alpha-CuInSe2, NSP calculation by r2SCAN+rVV10 → density 5.77 g/cm³, cohesive energy 3.58 eV/atom, states at Fermi level 0.002 per eV per atom [lab value: CuInSe2 (I-42d): cohesive energy = 3.239 eV per atom (heat of atomization); CuInSe2 (chalcopyrite, I-42d): density = 5.77 g/cm³]
Zr7N8 in #2 by PBEsol → density 6.71 g/cm³, energy above competing phases -7 meV/atom, states at Fermi level 0.23 per eV per atom